Computed values

We ran HSE06 on a near-interface Si dangling bond with three O back-bonds at SiO2/Si-strained Si0.75Ge0.25(110) (4.3 Å from interface 2 on the amorphous SiO2 side) (remark: one site in one model; this method missed its lab check) and found that its transition level above valence band of Si0.75Ge0.25 (+1/0) is 0.57 eV.
When the H interstitial near the interface between HfO2/SiO2 and Si0.75Ge0.25(001) strained to Si (in Si0.75Ge0.25, 6.6 Å from the lower Si0.75Ge0.25(001)/SiO2 interface (no. 4), bonded to 2 Si for q = +1 and 1 Si for q = -1) is calculated with r²SCAN (remark: one site in one model; a metastable level in HSE06; the same calculation in HSE06 missed its lab check), the transition level above valence band of Si0.75Ge0.25 (+1/0) is 0.42 eV and the transition level above valence band of Si0.75Ge0.25 (0/-1) is 0.17 eV.
We ran HSE06 on interstitial H near the interface of Si0.75Ge0.25 strained to Si(001) (distance from interface 1 4.1 Å into Si0.75Ge0.25, charge +1 structure bonded to 1 Ge + 1 Si, charge -1 structure bonded to 1 Si) (remark: one site in one model; a metastable level; this method missed its lab check) and found that its transition level above valence band of Si0.75Ge0.25 (+1/0) is 0.67 eV, its transition level below conduction band of Si0.75Ge0.25 (+1/0) is 0.24 eV, its transition level above valence band of Si (+1/0) is 0.93 eV, its transition level below conduction band of Si (+1/0) is 0.19 eV, its transition level above valence band of Si0.75Ge0.25 (0/-1) is 0.26 eV and its transition level below conduction band of Si0.75Ge0.25 (0/-1) is 0.66 eV.